## GeS (space group Cmcm, #63)
HSE06 with spin-orbit coupling results
calculated energy band gap: 0.86 eV
expt.: GeS (Pnma): band gap 1.8 eV (300 K)

## Mn4Al3Si5 (space group P2, #3), double counting: fixed, bands: r2scan, kelvin: 600
r²SCAN+DMFT at 600 K with a fixed double counting results
relative change in ρ at one-tenth of the assumed scattering rate: 54 %

## Al3BS6 (space group P21, #4)
r2SCAN results
attenuation length at a wavelength of 30.4 nm from time-dependent DFT: 284.3 nm
attenuation length at a wavelength of 58.4 nm from time-dependent DFT: 17.4 nm
TDDFT reflectance at 30.4 nm: 0.30 %
TDDFT reflectance at 58.4 nm: 13.6 %

## Sc4As3Te (space group R-3m, #166)
PBEsol results
K_0: 87 GPa

## BiRhTe (space group Pbca), temperature: 300
Boltzmann equation in PET-MAD, on a structure that the potential relaxed and DFT didn't results
MLIP-BTE fraction of phonon thermal conductivity arising from intermode tunneling at 300 K: 1.13 %
relative contribution of four-phonon processes to the scattering of heat-carrying modes at 300 K, from the Boltzmann transport equation with a machine-learned potential: 3.1 %
cutoff MFP giving half of the total lattice thermal conductivity at 300 K by the BTE with a machine-learned force field: 117.3 nm
MLIP lattice thermal conductivity in the a direction at 300 K from the phonon BTE: 8.87 W m-1 K-1
bb component of the lattice thermal conductivity tensor at 300 K (BTE with MLIP force constants): 8.62 W m-1 K-1
c-axis κ_lat at 300 K from Boltzmann transport with a machine-learned force field: 7.08 W m-1 K-1

## Zr3Nb2Os3 (space group P63/mcm, #193)
PBEsol results
mass density: 11.95 g cm⁻³
N(E_F): 0.86 per eV per atom

## Nb5GaSn2 (space group I4/mcm, #140)
r²SCAN+rVV10 results
net magnetization: 0.00 Bohr magnetons per atom

## TlPb2Br5 (space group I4/mcm), (102) surface
r²SCAN+rVV10 results
γ_surf: 0.28 J/m^2

## (201)-oriented K2PrSbS4 surface (space group Cm, #8)
r²SCAN+rVV10 results
remark: perhaps lowered by a distortion
γ_surf: 0.41 J/m^2

## Fe3WO6 (space group P1, #1), u: 10.0, double counting: following, bands: pbesol, kelvin: 600, wavelength: 633
PBEsol+DMFT at 600 K with U = 10 eV and no U on the anions, paramagnetic, at long wavelengths results
long-wavelength refractive index from DMFT: 2.28

## Ca2LaNdO4 (space group Imma, #74)
r2SCAN results
difference in reflectivity between polarization directions at a wavelength of 633 nm: 14 points
CIELAB a* − b*: -48

## (SF3)(BF4) (space group P213, #198), element: S
BSE on r²SCAN results
BSE core-exciton binding energy of the first S K-edge peak: 8.2 eV
S K-edge XLD: 0.00 Mb